Calculated properties

| compound | space group | system | theory | remark | result |
|---|---|---|---|---|---|
| Si3N4 film on the GaN(1-100) substrate | - | N atom (bonded to 3 Si at 1.76 to 1.80 Å; 1.8 Å into the amorphous Si3N4 from the interface) in a stack | PBEsol ΔSCF on HSE06 geometries | atoms' shifts narrowly missed their lab check; one small model of the interface; includes this model's interface dipole | N 1s BE shift (reference: mean peak position inside the GaN) -0.45 eV; N 1s core-level shift in the initial-state approximation, referenced to the mean line inside the GaN -1.09 eV; final-state contribution to the N 1s core-level shift relative to the mean line inside the GaN 0.64 eV |
| hydroxyl-covered monoclinic HfO2(-111) with OH densities of 2.3 nm⁻² (terminal) and 2.3 nm⁻² (bridging) | - | N atom (in C9H24HfN3O3; bonded to 2 C and Hf) of the adsorbed product of the step O-Hf(NEtMe)3* + O3 → O-Hf(NEtMe)2(NMeCHMe-OOOH)* (earlier: Hf(NEtMe)4 binds at O-H and loses NEtMe as HNEtMe), surface coverage 0.76 nm⁻² | PBEsol ΔSCF on r2SCAN+rVV10 geometries | not checked against measurements; the product may have lower forms | N 1s BE shift with respect to N attached to 2 C and one Hf in gas-phase tetrakis(ethylmethylamino)hafnium -0.10 eV |
| Si3N4/Al0.25Ga0.75N (polar faces) | - | N atom (bonded to 3 Si at 1.61 to 1.72 Å; 3.4 Å from the defect's centre; 5.6 Å into the amorphous Si3N4 from the interface at the N face (000-1) of Al0.25Ga0.75N) at an N vacancy (charge -1; 3.4 Å into the amorphous Si3N4 from the interface at the metal face (0001) of Al0.25Ga0.75N) in a stack | PBEsol ΔSCF on HSE06 geometries | atoms' shifts narrowly missed their lab check; one small model of the interface | N 1s binding energy shift with respect to the same atom without the defect -0.83 eV; initial-state component of the N 1s CLS vs. the same atom in the defect-free cell -1.01 eV; screening part of the defect-induced N 1s core-level shift (same atom, with vs. without the defect) 0.18 eV |
| β-Si3N4 (0001) facet functionalized with NH2 at 6.0/nm² and NH at 6.0/nm² | - | N atom (in C3H12HfN3; bonded to 2 H and Hf; one of 2 alike) of the adsorbed product of the step N-Hf(NH2)(NEtMe)2* + NH3 → N-Hf(NH2)2(NEtMe)* + HNEtMe (earlier: Hf(NEtMe)4 binds at N-H and loses NEtMe as HNEtMe, then NH3 replaces the grafted group's NEtMe with NH2, releasing HNEtMe), surface coverage 0.67 nm⁻² | PBEsol ΔSCF on r2SCAN+rVV10 geometries | not checked against measurements; the product may have lower forms | N 1s BE shift from N with 3 bonded H neighbors in NH3 vapor -4.09 eV |
| clean (110)-oriented RuAl surface | - | N atom (bonded to 2 C and Al) of intact adsorbed Al(NMe2)3, surface coverage 1.00 nm⁻² | RPBE ΔSCF on r2SCAN+rVV10 geometries | not checked against measurements | core-level N 1s binding-energy shift (relative to N bonded to 2 C and Al in gaseous Al(NMe2)3, after adding the adsorbate-free surface's work function) -0.77 eV |
| hafnium zirconate | Pc | interstitial N atom, polar orthorhombic phase, Hf and Zr in alternate (001) planes, charge +1, atom: N with 2 O at 1.41 to 1.51 Å, 1 Zr at 2.10 Å and 1 Hf at 2.17 Å, part of the defect | HSE06 ΔSCF on r2SCAN geometries | such values missed their lab check | N 1s binding energy minus that of nitrogen substituting for oxygen in charge state -1 5.78 eV |
| OH-terminated α-cristobalite SiO2(101) bearing 4.9 single Si–OH groups per square nanometer | - | N atom (in a molecule with no bond to the surface; bonded to 2 N; accepting 2 H bonds from O) of intact adsorbed benzotriazole, surface coverage 0.61 nm⁻² | HSE06 ΔSCF on r2SCAN+rVV10 geometries | not checked against measurements | core-level N 1s binding-energy shift (relative to N bonded to 2 N in gaseous benzotriazole) 0.16 eV |
| m-zirconium(IV) oxide | - | vacancy–N complex (v_O–N_O), charge -1, on the O site with 4 Zr at 2.15 to 2.27 Å, atom: N with 4 Zr at 2.10 to 2.23 Å and 2 O at 2.58 to 2.69 Å, part of the defect | r2SCAN ΔSCF | such values missed their lab check | N 1s binding energy minus that of nitrogen substituting for oxygen in charge state -1 0.07 eV; initial-state contribution to the N 1s core-level shift relative to substitutional N on the O site in charge state -1 0.13 eV; core-hole screening contribution to the N 1s binding-energy shift with respect to substitutional N_O with charge -1 -0.06 eV |
| pristine Ir(111) | - | N atom (in C6H18N3Sn; bonded to 2 C and Sn) of reacted Sn(NMe2)4 (split into C6H18N3Sn (on Ir) and C2H6N (on Ir)), surface coverage 0.98 nm⁻² | RPBE ΔSCF on r2SCAN+rVV10 geometries | not checked against measurements; other products may be lower; the hole is probably overscreened in this small cell; a charge-transfer final state, so the main line may lie higher | N 1s BE shift vs. N bonded to 2 C and Sn in Sn(NMe2)4(g) (WF of adsorbate-free surface added) 0.08 eV |
| h-boron nitride | P63/mmc | missing B atom, at the measured lattice, charge -3, atom: N with 3 B at 1.42 to 1.66 Å, 1.9 Å from the defect | HSE06 ΔSCF on r2SCAN geometries | such values missed their lab check | N 1s core-level binding energy shift from the defect-free crystal -4.06 eV |
| p(2×1)-O/Mo(110) (0.5 ML, threefold hollow) | - | N atom (in C2H6N; bonded to 2 C, and to 2 Mo of the surface) of reacted HfCp(NMe2)3 (split into C9H17HfN2 (on Mo and O) and C2H6N (on Mo)), surface coverage 0.89 nm⁻² | PBEsol ΔSCF on r2SCAN+rVV10 geometries | not checked against measurements; other products may be lower | work-function-corrected N 1s BE shift (adsorbate-free surface Φ added) relative to N coordinated to 2 C and one Hf in tris(dimethylamino)cyclopentadienylhafnium vapor 0.82 eV |
| 4H-carborundum | P63mc | O–N complex (O_i–N_C), 4H polytype, charge -1, on the C site with 4 Si at 1.89 Å, atom: N with 4 Si at 1.76 to 2.07 Å and 1 O at 2.23 Å, part of the defect | PBEsol ΔSCF on r2SCAN geometries | such values missed their lab check | N 1s binding energy minus that of nitrogen substituting for carbon in charge state +1 -1.91 eV |